First-principles data

We ran PBE on Al6PAs3Sb2 (P3m1) (at 4 GPa) and found that its hole effective mass (harmonic mean over directions) is 0.278 m_0. When H12CrP4Cl2I (C2/m) is calculated with PBEsol (remark: doubtful), the hole effective mass (harmonic mean over directions) is 2.972 m_0. We ran LDA on titanium hafnium oxide (TiHfO4) (Cmmm) ((001) in-plane biaxial strain of +1.6%) and found that its hole effective mass (harmonic mean over directions) is 2.336 m_0, its E_strain is 6.695 meV atom⁻¹ and its average in-plane normal stress (+ tensile, − compressive) is 6.258 GPa. We ran r2SCAN on magnesium cadmium zinc oxide (MgCd2Zn3O6) (Cm) ((100) in-plane biaxial strain of +1.2%) and found that its hole effective mass (harmonic mean over directions) is 0.601 m_0, its E_strain is 1.590 meV atom⁻¹ and its average in-plane normal stress (+ tensile, − compressive) is 1.651 GPa. We ran LDA on La2I3Br3 (P-6) and found that its hole effective mass (harmonic mean over directions) is 0.669 m_0. We ran r2SCAN on indium gallium aluminum oxide (InGa2AlO6) (R3) and found that its hole effective mass (harmonic mean over directions) is 1.681 m_0, its Voigt–Reuss–Hill shear modulus is 100.4 GPa, its VRH Young's modulus is 260.4 GPa, its elastic modulus C11 is 395.3 GPa and its elastic modulus C12 is 173.1 GPa. We ran RPBE on yttrium gallium aluminum oxide (YGaAl2O6) (Pm) (remark: doubtful) and found that its hole effective mass (harmonic mean over directions) is 2.250 m_0. We ran PBE+D3 on SnSi7C8 (R3m) and found that its hole effective mass (harmonic mean over directions) is 0.617 m_0. When MgZn5O6 (P3m1) (+0.8% biaxial strain in the (10-10) plane) is calculated with PBE (remark: doubtful: the differences between the cells may be largely numerical noise or rounding), the hole effective mass (harmonic mean over directions) is 0.579 m_0. When ScBiAl2O6 (R3) (+2% biaxial strain in the (0001) plane) is calculated with r2SCAN, the hole effective mass (harmonic mean over directions) is 1.630 m_0, the E_strain is 11.39 meV atom⁻¹ and the average in-plane normal stress (+ tensile, − compressive) is 8.881 GPa. We ran PBEsol on MgIn2HfO6 (P-3m1) (+2.25% uniaxial strain along [11-20], other dimensions held) (remark: doubtful) and found that its hole effective mass (harmonic mean over directions) is 1.482 m_0. We ran PBEsol on titanium zirconium oxide (TiZrO4) (R-3m) and found that its hole effective mass (harmonic mean over directions) is 0.714 m_0.